Computed values

crystal  symmetry  functional  remark  lowest optical phonon at the zone centre (negative if imaginary) [cm⁻¹]
NbMo3S4Se4  P-6m2  GFN1-xTB (tight binding)  doubtful: it relaxed to a cell whose proportions differ from the given one's by over 8%  10.54
Ti2Se3  P21/m  MACE-MPA-0 (machine-learned potential)  -  73.90
CaLi4P2  Cmmm  PET-MAD-S 1.6 (machine-learned potential)  -  130.2
TaTiVMo5  I4mm  PET-OMat-S (machine-learned potential)  -  126.1